Calculated properties

Crystal & Symmetry & Case & Functional & Remark & Result \\
\hline
Co₃RhFe₄ & P4/mmm & -3.6% (001) biaxial strain & DFT (PBEsol) & - & density of states within about 0.2 eV of the Fermi level 0.884 states/eV per atom; spin polarisation near the Fermi level -57.80 %; largest spin moment on one atom 2.764 μB; energy relative to the unstrained cell 17.79 meV/atom; mean in-plane stress, positive in tension -5.516 GPa \\
SnCu₅ & P6̄m2 & - & r2SCAN meta-GGA & - & density of states within about 0.2 eV of the Fermi level 0.313 states/eV per atom \\
Ti₃Se₄ & C2/m & [001]–[010] shear strain: +1.5% & DFT (PBEsol) & - & density of states within about 0.2 eV of the Fermi level 0.840 states/eV per atom; largest spin moment on one atom 0.000 μB; energy relative to the unstrained cell 0.662 meV/atom; shear stress 0.759 GPa \\
Mn3Co3Pt2 & P4mm & +2% biaxial strain in the (001) plane, other dimensions held & DFT-LDA & not the ground state & density of states within about 0.2 eV of the Fermi level 1.044 states/eV per atom; spin polarisation near the Fermi level -39.90 %; largest spin moment on one atom 3.546 μB \\
HfTiSiGe & Pmm2 & - & DFT-LDA & - & density of states within about 0.2 eV of the Fermi level 0.539 states/eV per atom \\
Sn₂CuAg & P4mm & - & r2SCAN meta-GGA & - & density of states within about 0.2 eV of the Fermi level 0.409 states/eV per atom; mean Fermi velocity 9.486 10⁵ m/s \\
CoPtSi & F4̄3m & - & optB88-vdW & - & density of states within about 0.2 eV of the Fermi level 0.507 states/eV per atom; mean Fermi velocity 5.685 10⁵ m/s \\
SiGe & P6₃/mmc & - & DFT-LDA & doubtful & density of states within about 0.2 eV of the Fermi level 0.335 states/eV per atom \\